With PBE+D3(BJ), we obtain for PbGePAs (R3m) (at 2 GPa) a lattice constant a of 3.863 Å, a lattice constant c of 25.07 Å, a density of 5.929 g/cm³, a mean distance to the nearest neighbour of 2.420 Å, a shortest distance from As to its first shell of neighbours of 2.486 Å and a longest distance from As to its first shell of neighbours of 2.486 Å.

Calculations on rhombohedral molybdenum(IV) sulfide (at a pressure of 0.5 GPa) with PBE+D3(BJ) yield a lattice constant a of 3.148 Å, a lattice constant c of 17.83 Å, a density of 5.212 g/cm³, a mean distance to the nearest neighbour of 2.397 Å, a shortest distance from Mo to its first shell of neighbours of 2.397 Å and a longest distance from Mo to its first shell of neighbours of 2.398 Å. When MoS2 (3R, R3m) at ambient pressure is measured, a = 3.17, c = 18.38 Å and the density is 5.0098 g/cm³ (single crystal).